Computed values

## bare NiSi(010), in the setting Pnma, whose b is the shortest axis, surface Si atom (bonded to 4 Ni and Si, and to Cl of the adsorbate; 0.1 Å above the adsorbate-free surface's top heavy atom) beside reacted SiH3Cl (split into SiH3 (on Ni and Si) and Cl (on Si)), coverage 0.89 per nm²
RPBE ΔSCF on r2SCAN+rVV10 geometries results
remark: its lab check passed, but had no case like this; the thin slab distorts; the surface is metastable, as it has a lower form; other products may be lower
Si 2p3/2 core-electron binding energy (CEBE) from EF on a scale anchored to one measured line: 99.92 eV
ΔEB(Si 2p3/2) relative to the substrate line: 0.25 eV

## an extra Na atom in porous organosilicate glass (SiCOH) with two methyl groups to three Si, charge 0, mean over cells' lowest sites
PBEsol on r2SCAN geometries results
remark: not checked against measurements; the glass is a bond-switching model
dissolution energy relative to bulk Na: 0.85 eV
E_sol vs. isolated Na atom: -0.30 eV

## m-hafnium oxide, point defect P_i
HSE06 hybrid DFT results
remark: a lower state may be missing; this method missed its lab check
highest stable charge state: 5 e
lowest thermodynamically stable charge state: -3 e

## amorphous InGaZnO4 cooled from the melt at 270 K/ps, O atom (bonded to 1 In and 3 Zn; 3.48 Å from the defect) at interstitial H (charge -1; as a hydroxyl; nearest metals Zn at 2.4 Å, Ga at 2.4 Å, Ga at 2.5 Å, In at 2.7 Å and Zn at 2.7 Å)
r2SCAN meta-GGA results
remark: not checked against measurements; a learned potential made the glass; the structure isn't a minimum in HSE06; it may ionize in a larger cell; metals trap two of the electrons, and in HSE06 such forms are almost never as stable as charge +1; without the cell's charged background, about 0.2 eV higher per unit of positive charge; with the core hole its sign may differ
ΔEB(O 1s, initial state) with respect to the pristine-film O average: 0.15 eV
initial-state contribution to the O 1s binding energy shift, referenced to the same atom with no defect present: -0.17 eV

## wurtzite-structure AlN with 33.3% of its cation sites occupied by Gd, zero stress, one Al32Gd16N48 special quasirandom structure (SQS)
r2SCAN+rVV10 results
remark: this method missed its lab check
squared thickness-mode coupling factor k_t²: 10.2 %

## the second transition state in the aqueous oxidation of the Si-Ge bond of Si(OSiH3)3-GeH3 (a cluster model of SiGe under its native oxide) by HO2⁻, 3 further explicit waters, etchant at 1 mol/L, multistep oxidation; at this point: Ge-O forms, Si-Ge breaks, O-O breaks and H transfer
B3LYP-D4/C-PCM results
interatomic distance r(Si-Ge) for the bond to the departing group: 2.530 Å
magnitude of the unstable-mode frequency: 486 cm⁻¹

## Al2CuMg (Cmcm)
r2SCAN + Boltzmann transport results
remark: this method missed its lab check
phonon-limited electrical resistivity along a at 673 K: 13.9 uOhm cm
electron-phonon resistivity at 673 K along [010]: 22.0 uOhm cm
electron-phonon resistivity at 673 K along [001]: 12.8 uOhm cm
phonon-limited electrical resistivity at 673 K, averaged over directions: 15.3 uOhm cm

## surface reaction Ru(CO)2_ads → Ru(CO)_ads + CO_ads on Ru(0001) with a N precoverage of 3.9 × 10¹⁴ atoms/cm², in-plane cell area 1.02 nm²
harmonic transition-state theory on RPBE//rev-vdW-DF2 results
remark: the barrier may be too high, as the path starts above the reactants' lowest state; the search may have missed a lower arrangement of the layer
base-10 logarithm of the forward reaction rate constant in s⁻¹ at 200 °C: 4.2
base-10 logarithm of the forward reaction rate constant in s⁻¹ at 300 °C: 5.6
base-10 logarithm of the forward reaction rate constant in s⁻¹ at 400 °C: 6.6
log10 of the reverse rate coefficient in s⁻¹ per surface site at 300 °C, for unit coverages of the reacting species: 7.7

## a-In-Zn-O (cation ratio In:Zn = 1:1), Zn atom (bonded to 5 O at 1.95 to 2.16 Å), pristine, quenched model 3
r2SCAN with semicore states results
remark: such values missed their lab check; a learned potential made the glass
C_Q (e²qQ/h) of ⁶⁷Zn: 12.7 MHz

## ZrB2 (P6/mmm), Ru migration by the vacancy mechanism, on Zr's site, paired with a vacancy of Zr
r2SCAN meta-GGA results
remark: not checked against measurements; an upper bound; activation energies built on it missed their lab check
barrier to migration parallel to the (001) plane: 5.02 eV
upper bound on the migration barrier for three-dimensional diffusion: 7.47 eV
highest saddle-point energy for solute jumps, relative to the most stable solute–vacancy pair: 3.63 eV

## the aqueous conversion of [Mn(OH)4(H2O)2]⁻ (octahedral, quintet) to [Mn(OH)4(H2O)]⁻ (square pyramidal, quintet), balanced by liquid water
ωB97M-V/SMD//B3LYP-D4 with no outer waters results
remark: not checked against measurements; a structure keeps a stray imaginary mode
standard-state Gibbs free energy change (25 °C): -9.2 kJ/mol

## gas-phase silylation reaction Ti(N(CH3)2)4 + Si2H6 → Ti(N(CH3)2)3(SiH3) + SiH3N(CH3)2
PBE0-D3(BJ)//ωB97X-D3(BJ) results
remark: not checked against measurements; part of the path wasn't followed, so the barrier may be higher
singlet TS enthalpy relative to isolated reactants (T = 298 K): 73.5 kJ/mol

## the gas-phase dissociation SnCl(NMe2)2⁻ → SnCl(NMe2) + NMe2⁻
ωB97M-V//ωB97X-D3(BJ) results
remark: not checked against measurements
ΔE of dissociation at 0 K: 2.95 eV

## reaction (MeCp)* + O* → cyclo[C(CH2)CHCHCHCH]* + OH* on Pt(111)
r2SCAN+rVV10//rev-vdW-DF2 results
remark: not checked against measurements
energy change of the surface reaction, each species adsorbed on its own: -0.32 eV

## CH3O adsorbed on C54-TiSi2(111) with Si termination
r2SCAN+rVV10//rev-vdW-DF2 results
remark: the same calculation in rev-vdW-DF2 missed its lab check
formation energy referenced to gas-phase CH4, H2O and H2: 0.17 eV

## hydrogen-terminated silicon (111) surface with a single hydrogen atom on every outermost silicon atom, ordered monolayer of the alkene C10H20 (Si-H* + R-CH=CH2 → Si-CH2CH2R*, R = octyl), areal density 5.21 nm⁻², 2-molecule supercell
optB88-vdW on rev-vdW-DF2 geometries results
remark: not checked against measurements
per-molecule reaction energy ΔEr (from the uncoated surface and gaseous reactant, ΔEr < 0 favorable): -1.71 eV

## SiC (P63mc), 4H polytype, in shear on (11-20) along [0001], other stresses relaxed
RPBE results
remark: past the first instability in r2SCAN
shear force per unit deformed area at 35% shear strain: 39.9 GPa
shear force per unit deformed area at 38.5% shear strain: 40.6 GPa
shear force per unit deformed area at 40.2% shear strain: 40.7 GPa
shear force per unit deformed area at 41.1% shear strain: 40.6 GPa

## amorphous 5:1:6 indium-gallium-zinc oxide, O atom (bonded to 2 In and 1 Zn; to 2 In and 2 Zn without the defect; 2.92 Å from the defect) at an O vacancy holding two H (charge +2; as one H on metal and a hydroxyl; the missing O was bonded to 2 In and 1 Ga; nearest metals Ga at 1.7 Å, In at 2.1 Å, Zn at 3.2 Å, In at 3.3 Å and Zn at 3.4 Å)
r2SCAN meta-GGA results
remark: such values missed their lab check; a learned potential made the glass
electric quadrupole coupling constant C_Q of the O-17 nucleus: 4.11 MHz
EFG tensor asymmetry: 0.75

## a free-standing (001) film of 8 cation layers cut from polar orthorhombic (Pca21) Hf0.5Zr0.5O2, polar axis c, Hf and Zr in alternate planes, with 1 × (F⁻ added on the positive face and O replaced by F on the negative face) per 26 Å² cell
r2SCAN+rVV10 results
remark: not checked against measurements
cation layer 7 effective coordination number (layers numbered from the +P face): 6.7
cation layer 8 effective coordination number (layers numbered from the +P face): 5.8

## SiH2Cl2 adsorbed on amorphous Al2O3 with 7.2 F per nm², coverage 0.90 per nm², intact
r2SCAN+rVV10 results
remark: not checked against measurements; one small patch, and a learned potential made the glass; the surface is metastable, as it has a lower form
adsorbate binding energy Eb (more negative = stronger binding): -0.73 eV

## a-SiO2 with an OH site density of 4.1 sites/nm², bis(cyclopentadienyl)dimethylhafnium adsorbed on a full inhibitor layer of acetic acid (bound by AcOH + OH* → C2H3O2* + H2O; 3.4 per nm²), A = 1.45 nm² per cell
ωB97M-V//r2SCAN+rVV10 results
remark: not checked against measurements; one patch of a glass that a learned potential made; the slab has a lower form
non-dissociative adsorption energy (negative if bound): -0.90 eV

## clean tungsten (110) surface, 1,2-ethanedithiol adsorbed, A = 1.13 nm² per cell
rev-vdW-DF2//r2SCAN+rVV10 results
remark: this method missed its lab check on desorption
non-dissociative adsorption energy (negative if bound): -2.73 eV

## cubic boron arsenide, point defect Si_As, q = -1, n_def = 1 × 10²⁰ cm⁻³, no scattering by free carriers
HSE06 (partly with r2SCAN force constants) + T-matrix and Boltzmann transport results
remark: the same calculation in r2SCAN missed its lab check on dopants that give free carriers
κL reduction at room temperature: 83 %
thermal resistivity increment ΔW (300 K): 3.0 m K/kW

## gas-phase reaction LaCl2(NiPr2) → LaCl2 + NiPr2
PBE0-D3(BJ) results
reactant La-N distance to the leaving group: 2.221 Å
summed Wiberg-Mayer bond order to the departing ligand: 1.04
relaxed stretching force constant of the bond being broken: 200 N/m
q_Bader(LG), reactant (LG = leaving group): -0.57 e
electronic bond dissociation energy without fragment relaxation: 386 kJ/mol

## surface reaction CH3NH(a) → CH2NH(a) + H(a) on the Si termination of TiSi(210) (unit cell axes b < c < a)
harmonic transition-state theory on rev-vdW-DF2 results
remark: this method missed its lab check on barriers
base-10 logarithm of the forward reaction rate constant in s⁻¹ at 200 °C: 4.4
base-10 logarithm of the forward reaction rate constant in s⁻¹ at 300 °C: 5.9
base-10 logarithm of the forward reaction rate constant in s⁻¹ at 400 °C: 6.9
log10 of the reverse rate coefficient in s⁻¹ per surface site at 300 °C, for unit coverages of the reacting species: 8.3

## layered hexagonal GaN doped with 4.17 cat% Er, held flat, zero stress, one Ga46Er2N48 special quasirandom structure (SQS)
DFT (PBEsol) results
remark: not checked against measurements
lattice parameter a: 3.337 Å
c-axis lattice constant: 4.713 Å

## gaseous CFClI2, name: chlorofluorodiiodomethane
PBE0-D3(BJ)//ωB97X-D3(BJ) results
vertical ionisation energy (VIE): 9.27 eV

## GaAs (gallium arsenide) (F-43m), ordered alloy with zinc at a site fraction x = 1/8 on the gallium sublattice, Ga7ZnAs8 (F-43m), uncharged cell, pure shear stress on (111) along [11-2], other stresses zero
r2SCAN meta-GGA results
separation of the zinc–arsenic neighbours most extended by the load when sheared to 0% strain: 2.426 Å
separation of the zinc–arsenic neighbours most extended by the load when sheared to 1.4% strain: 2.426 Å
separation of the zinc–arsenic neighbours most extended by the load when sheared to 3.5% strain: 2.427 Å
separation of the zinc–arsenic neighbours most extended by the load when sheared to 7% strain: 2.431 Å
separation of the zinc–arsenic neighbours most extended by the load when sheared to 10.5% strain: 2.439 Å
separation of the zinc–arsenic neighbours most extended by the load when sheared to 14% strain: 2.448 Å

## cyclo[C(CHCH2)CHCHCHCH]* + * → cyclo[C(CHCH)CHCHCHCH]* + H* over Ir(111)
rev-vdW-DF2 results
remark: this method missed its lab check
transition-state energy relative to the adsorbed reactant: 0.71 eV

## TiAl (titanium aluminide) (P4/mmm), free-standing [001] NW (diameter 0.45 nm), indices of the four-atom cell, 4 atoms per repeat, as Al2Ti2
RPBE on rescaled r2SCAN geometries results
highest atom-resolved magnetic moment: 0.95 μ_B
algebraically smallest magnetic moment on any atom (largest moment defined as positive): -0.02 μ_B
net total of the atom-resolved magnetic moments (4-atom cell): 1.86 μ_B

## the gas-phase reaction Nb((CH3)3CN)(N(CH3)2)3 → Nb((CH3)3CN)(CH3NCH2)(N(CH3)2) + HN(CH3)2
transition-state theory on ωB97M-V//PBE0-D3(BJ) with Lindemann falloff results
remark: this method missed its lab check on main-group rates; the saddle lies below the separated products
log k upper limit (base 10, k in s⁻¹) at 300 °C and 100 Pa N2: -1.9

## hcp cobalt (P63/mmc), point defect In_Co
DFT (PBEsol) results
local moment of the impurity atom: -0.1 μ_B
change in total magnetic moment due to the defect: -3.2 μ_B